First-principles data

Hg3S2Te in P3m1 by vdW-DF -> ΔE_f -0.22 eV/atom
Ge2 N8 Si1 Sn3 in Pm by DFT-LDA (remark: doubtful: it includes the strain energy of another functional's geometry) -> ΔE_f -0.26 eV/atom
Co2 Ni3 Si10 in I4/mmm by WC -> ΔE_f -0.49 eV/atom
SnSb (tin antimonide) in F4̄3m by PET-OMAD-S (machine-learned potential) -> ΔE_f 0.24 eV/atom
Nb2 S5 in Pmmn by DFT (PBEsol) -> ΔE_f -0.66 eV/atom
Bi2 O6 Sn1 Sr1 in R32 by SevenNet-l3i5+D3(BJ) (machine-learned potential) -> ΔE_f -1.56 eV/atom
Ba2 O6 Pb1 Zr1 in Fm3̄m by optB88-vdW -> ΔE_f -2.94 eV/atom
Cu1 Nb1 in Pm3̄m by LAK -> ΔE_f 0.19 eV/atom
ordered Hg₃P₀.₅As₁.₅ in R3̄m by PET-MAD-S 1.6 (machine-learned potential) -> ΔE_f 0.40 eV/atom
ordered RuGe₀.₂₅Si₀.₇₅ in Pm by RPBE -> ΔE_f -0.41 eV/atom
B2 In1 N5 Sc2 in Immm by PET-MAD-S 1.6 (machine-learned potential) -> ΔE_f -0.16 eV/atom
Cd1 Hg1 Te5 Zn3 in Cc by DFT (PBE) -> ΔE_f -0.52 eV/atom
H6 Li1 Sr1 Ti1 in F4̄3m by AM05 (remark: doubtful: it includes the strain energy of another functional's geometry) -> ΔE_f -0.13 eV/atom
Co1 Mo4 Ru1 in R3̄m by DFT (PBE) (remark: doubtful: it includes the strain energy of another functional's geometry) -> ΔE_f 0.68 eV/atom
Cu1 Ga2 In1 in P4/mmm by MACE-MPA-0 (machine-learned potential) (remark: doubtful: it relaxed to a cell whose proportions differ from the given one's by over 8%) -> ΔE_f 0.12 eV/atom
Cd2 Dy4 Li1 Mn1 in R3̄m by DFT (PBEsol) -> ΔE_f -0.07 eV/atom